Calculated properties

HfZrSnS2Te3Se (Cm); TM (remark: doubtful: it includes the strain energy of another functional's geometry); E_f -0.89 eV atom⁻¹